DFT results

With r2SCAN ΔSCF on r2SCAN+rVV10 geometries, we obtain for an O atom (in C2CoNO3; bonded to C; O-C 1.17 Å) of reacted Co(CO)3(NO) (split into C2CoNO3 (on Ir) and CO (on Ir)) on bare Ir(111) (coverage 0.98 per nm²) (remark: not checked against measurements; other products may be lower) a core-level O 1s binding-energy shift (relative to O bonded to C in gaseous Co(CO)3(NO), after adding the adsorbate-free surface's work function) of -3.57 eV, an initial-state part of the O 1s shift (relative to O bonded to C in gaseous Co(CO)3(NO), after adding the adsorbate-free surface's work function) of -0.64 eV and a final-state (screening) part of the O 1s shift (relative to O bonded to C in gaseous Co(CO)3(NO), after adding the adsorbate-free surface's work function) of -2.93 eV.

With r2SCAN ΔSCF, we obtain for an O atom (neighbours Ga at 1.75 Å (which has 4 O), Ga at 1.80 Å (4 O); 2.48 Å from the defect) at an O vacancy holding two H (charge 0; as two H on metals; the missing O was bonded to 3 Ga; nearest metals Ga at 1.9 Å, Ga at 2.2 Å, Ga at 2.6 Å, Ga at 2.7 Å and Ga at 2.9 Å) in am-Ga$_2$O$_3$ (remark: not checked against measurements; a learned potential made the glass) a core-level O 1s binding-energy shift (relative to its element's mean in the defect-free film) of -0.95 eV.